compound, space group, theory, result
monoclinic BaCaZn, C2/m, PET-MAD-S 1.6 (machine-learned potential), volume 38.4 Å³/atom
rhombohedral Fe2Co2Al, R-3m, TM, density of states within about 0.2 eV of the Fermi level 0.528 states/eV per atom; spin polarisation near the Fermi level -23.67 %; largest spin moment on one atom 2.556 μB